Calculated properties

HISS gives a regular Si-Ge bond near the interface of SiO2 on Ge(001) (0.2 Å into the amorphous SiO2 from interface 2, total charge 0, reaction: Si-Ge + HF → Si-F + H-Ge) (remark: one path at one site in one model; an end point may not be fully relaxed; more than one step, with one saddle converged; not checked against measurements) an energy of the transition state relative to the neutral site alone and HF in the gas of 1.52 eV.